With DFT (PBE), we obtain for galena (PbS) (Fm-3m) (started as Pmmn) (remark: doubtful: it includes the strain energy of another functional's geometry) an energy difference ΔE vs. the rock salt (B1) structure of -0.70 meV atom⁻¹.
With DFT (PBEsol), we obtain for NiAs-type MgSe (P6₃/mmc) an energy difference ΔE vs. the rock salt (B1) structure of 8.83 meV atom⁻¹.